Calculated properties

1. La2PtCu [Amm2], -1.2% biaxial strain in the (100) plane: MACE-MPA-0 (machine-learned potential) volume 25 Å³ per atom
2. ScTaO₄ [Cmmm, no. 65]: SG4 (remark: without LO-TO splitting) top optical phonon 812 cm⁻¹
3. Ti₂Sn₂PtS₁₀ [P3̄m1, no. 164]: r²SCAN+rVV10 density 4.518 g/cm³, mean distance to the nearest neighbour 2.475 Å, lattice constant a 3.546 Å, lattice constant c 28.65 Å, mean distance from the Ti site to its 6 nearest neighbours 2.453 Å
4. CaLaAuZn [F4̄3m, no. 216]: AM05 energy of formation -0.4 eV per atom